First-principles data

r2SCAN meta-GGA run on tetragonal NaHf2V2Ge2O (P4/nmm) finished: shear modulus = 58 GPa, tensile modulus = 148 GPa
r2SCAN+rVV10 run on monoclinic Cd2Sn2Sb3As (C2) finished: shear modulus = 21 GPa, tensile modulus = 55 GPa